First-principles data

Pd2AgLi [Fm-3m], on the lattice of Pd2AgCu | PET-OMat-S (machine-learned potential) | lowest zone-centre optic mode frequency (negative when imaginary): 123.2 cm-1
N5NbZr4 [R-3m] | SevenNet-l3i5 (machine-learned potential) | lowest zone-centre optic mode frequency (negative when imaginary): 86.60 cm-1
CoCrGe2 [P21] | PET-OMat-S (machine-learned potential) | lowest zone-centre optic mode frequency (negative when imaginary): 110.2 cm-1
Ge2Si [C2/m], +1% biaxial strain in the (001) plane | AM05 | lowest zone-centre optic mode frequency (negative when imaginary): 85.36 cm-1
SC16 gallium arsenide [Pa-3], at 4 GPa | LDA (remark: doubtful) | lowest zone-centre optic mode frequency (negative when imaginary): 63.22 cm-1
ordered Mo0.25W0.75 [Fm-3m] | r2SCAN | lowest zone-centre optic mode frequency (negative when imaginary): 175.1 cm-1
ordered Zr0.5Ti0.5Si [Pmmn] | PET-OMAD-S (machine-learned potential) | lowest zone-centre optic mode frequency (negative when imaginary): -77.62 cm-1
ordered W0.5Mo0.5Se2 [P-6m2], +3% biaxial strain in the (0001) plane | vdW-DF-cx | lowest zone-centre optic mode frequency (negative when imaginary): 25.11 cm-1
Zn6SeS2Te3 [P31m], +1.6% biaxial strain in the (0001) plane, other dimensions held | Stillinger-Weber (force field) | lowest zone-centre optic mode frequency (negative when imaginary): 80.67 cm-1
orthorhombic CaCl2 [Pnnm], +2% biaxial strain in the (100) plane | PBEsol | lowest zone-centre optic mode frequency (negative when imaginary): 44.11 cm-1 | mean electronic dielectric constant ε∞: 2.870 | polarization-averaged long-wavelength refractive index: 1.694 [observed: unstrained CaCl2 (Pnnm): refractive index = 1.52 (at 589 nm, 298 K)]
HfRuSi [F-43m] | PBEsol | lowest zone-centre optic mode frequency (negative when imaginary): 158.9 cm-1
ordered Ga0.5Al0.5Sb [Cm] | PET-MAD-S 1.6 (machine-learned potential) | lowest zone-centre optic mode frequency (negative when imaginary): 48.33 cm-1
ClScTe, ultrathin sheet | PET-MAD-S 1.6 (machine-learned potential) | lowest zone-centre optic mode frequency (negative when imaginary): 125.5 cm-1
Bi2OSeCl2 [P-4m2], on the lattice of Bi2OSCl2 | SevenNet-l3i5 (machine-learned potential) | lowest zone-centre optic mode frequency (negative when imaginary): -95.52 cm-1
alpha-quartz silica, at 5 GPa | non-SCC DFTB (tight binding) | lowest zone-centre optic mode frequency (negative when imaginary): 136.8 cm-1
CdHgSe3Zn [P3m1] | Stillinger-Weber (force field) | lowest zone-centre optic mode frequency (negative when imaginary): 43.34 cm-1
GaIn3Se3Te [P3m1], at 1 GPa | PBE+D3(BJ) | lowest zone-centre optic mode frequency (negative when imaginary): 19.14 cm-1
CsLiNiF6 [F-43m] | PBEsol | lowest zone-centre optic mode frequency (negative when imaginary): -197.5 cm-1
nickel disilicide [Fm-3m], -1.5% uniaxial strain along [110] | GFN1-xTB (tight binding) | lowest zone-centre optic mode frequency (negative when imaginary): 137.3 cm-1
AsCu3Mn3P2 [P-62m] | PET-OMat-S (machine-learned potential) (remark: not the ground state) | lowest zone-centre optic mode frequency (negative when imaginary): -94.17 cm-1
Cl6Cs2CuSc [P-3m1] | PET-OMAD-S (machine-learned potential) | lowest zone-centre optic mode frequency (negative when imaginary): -32.73 cm-1
MoCoNi2 [F-43m] | EAM (force field) | lowest zone-centre optic mode frequency (negative when imaginary): 198.7 cm-1
C15 LaNi2 [Fd-3m] | MACE-MPA-0 (machine-learned potential) | lowest zone-centre optic mode frequency (negative when imaginary): 89.90 cm-1
ordered Ge0.625Si0.375 [P3m1] | CHGNet 0.3.0 (machine-learned potential) | lowest zone-centre optic mode frequency (negative when imaginary): 25.25 cm-1